DFT results

Crystal & Space group & System & Method & Remark & Highest Γ-point phonon frequency [cm⁻¹] \\
\hline
Ga4Al2P5Sb & P3m1 & - & DFT-HSE06 & without LO-TO splitting & 460 \\
In2HfBr6 & C2/m & - & DFT-r2SCAN & without LO-TO splitting & 203 \\
IrRhZnGa & F-43m & +3% isotropic strain within the (110) plane & DFT-PBEsol & without LO-TO splitting & 226 \\
chalcopyrite magnesium germanium diphosphide & - & +1% isotropic strain within the (100) plane & HISS+SOC & without LO-TO splitting & 401 \\
In2SnS & I-42d & - & DFT-r2SCAN & without LO-TO splitting & 224 \\
Na2Ca2SbBi & P4mm & - & HISS+SOC & without LO-TO splitting & 210 \\
HfPd6Zn & P4/mmm & - & DFT-r2SCAN & without LO-TO splitting & 208 \\
NaCa3Zn2 & P4mm & - & PET-OMat-S (machine-learned potential) & without LO-TO splitting & 162 \\
Ir5Ni & P4/mmm & - & SevenNet-0 (machine-learned potential) & without LO-TO splitting & 164 \\
HgAt2 & P4_2/nmc & - & r2SCAN+D3(BJ) & without LO-TO splitting & 118 \\
LaHS2 & P2_1/m & uniaxially strained by -2% along [100] & DFT-HSE06 & without LO-TO splitting & 2707 \\
W2IrRu & P4/mmm & - & PET-OMAD-S (machine-learned potential) & without LO-TO splitting & 196 \\
ZnBe4SSe4 & I-4m2 & - & DFT-r2SCAN & without LO-TO splitting & 598 \\
TiAgZn2 & Fm-3m & - & PET-OMat-S (machine-learned potential) & without LO-TO splitting & 223 \\
Ba4Pt & P2/m & - & DFT-PBEsol & without LO-TO splitting & 108 \\
Cu2SnS2Se & Cmc2_1 & - & DFT-PBEsol & without LO-TO splitting & 341 \\